Simulation summary

Q: What does r2SCAN+U give for SrLaFeO4 (I4mm)?
A: The electron mass (in the ab plane) is 14 m_e and the electron mass (along c) is 4.7 m_e.

Task: estimate the GW (G₀W₀@r2SCAN) result for trigonal Ba3SrGe2O8 (P-3m1).
Answer: calculated least direct gap 6.68 eV, quasiparticle weight at valence top 0.77, quasiparticle weight at conduction bottom 0.85, calculated band gap with spin-orbit coupling 6.66 eV and calculated least direct gap with spin-orbit coupling 6.66 eV

Task: estimate the r²SCAN result for tetragonal Ba2Au5Si2 (P4/mmm).
Answer: states at the Fermi level 0.31 per eV per atom

Task: estimate the r²SCAN result for hexagonal TaAu3 (P-6m2).
Answer: resistivity times mean free path along worst axis 14.4 ×10⁻¹⁶ Ω m²

Task: estimate the r²SCAN result for monoclinic U4Ni11Ga20 (C2/m).
Answer: electrons per atom (filled shells, U 6d) 3.1, band centre from the Fermi level (filled shells, U 6d) -3.34 eV, electrons per atom (filled shells, U 5f) 3.0, band centre from the Fermi level (filled shells, U 5f) -0.67 eV, electrons per atom (filled shells, Ni 3d) 8.8 and band centre from the Fermi level (filled shells, Ni 3d) -2.10 eV

Task: estimate the r²SCAN result for BaCaPd (P21/m).
Answer: states at the Fermi level per eV per atom of its element (Ba 5d) 0.59, states at the Fermi level per eV per atom of its element (Ca 3d) 0.26 and states at the Fermi level per eV per atom of its element (Pd 4d) 0.057

Task: estimate the r2SCAN+rVV10 result for trigonal NaLiHfCl6 (P-31c).
Answer: mean Bader basin volume (Na) 9.3 Å³, mean Bader basin volume (Li) 3.6 Å³, mean Bader basin volume (Hf) 11.4 Å³ and mean Bader basin volume (Cl) 31.2 Å³

Task: estimate the r²SCAN result for Mn2PdTe4 (C2/m).
Answer: states at Fermi level with spin-orbit coupling 0.43 per eV per atom

Q: What does HSE06 give for rhombohedral Cs3NbOS3 (R3m)?
A: The calculated band gap is 3.74 eV.

Task: estimate the HSE06 result for triclinic C20H36N6NiS2 (P-1).
Answer: calculated least direct gap 3.73 eV and calculated band gap with spin-orbit coupling 3.72 eV

Task: estimate the r²SCAN result for CaAgZn2 (Cmcm).
Answer: field gradient Vzz (Zn) -2.20 ×10²¹ V/m², field gradient's asymmetry (Zn) 0.80, quadrupole coupling size (Zn) 6.48 MHz and highest NQR line (Zn) 1.77 MHz

Task: estimate the r2SCAN+U result for tetragonal Ba2Fe2As4O11 (I4/mcm).
Answer: field gradient Vzz (As) -26.8 ×10²¹ V/m², field gradient's asymmetry (As) 0.42, quadrupole coupling size (As) 202 MHz and highest NQR line (As) 104 MHz

Task: estimate the r²SCAN result for Ca2MgNi2 (C2/c).
Answer: plasma frequency 3.17 eV, rms Fermi velocity 4.25 ×10⁵ m/s, resistivity times mean free path 22.0 ×10⁻¹⁶ Ω m², lowest plasma frequency 2.71 eV, highest plasma frequency 3.48 eV and resistivity times mean free path along best axis 18.2 ×10⁻¹⁶ Ω m²

Q: What does r²SCAN give for cubic Ta2Rh6B (Fm-3m)?
A: The elastic constant (C11) is 418 GPa, the elastic constant (C12) is 209 GPa and the elastic constant (C44) is 126 GPa.

Task: estimate the r²SCAN result for hexagonal Mg5Ga6 (P63/mcm).
Answer: mean Bader basin volume (Mg) 7.6 Å³ and mean Bader basin volume (Ga) 29.1 Å³

Task: estimate the r²SCAN result for tetragonal Ni5InAl4 (P4/mmm).
Answer: plasma frequency 6.51 eV, rms Fermi velocity 6.88 ×10⁵ m/s, resistivity times mean free path 8.31 ×10⁻¹⁶ Ω m², lowest plasma frequency 5.75 eV, highest plasma frequency 6.86 eV and resistivity times mean free path along best axis 7.68 ×10⁻¹⁶ Ω m²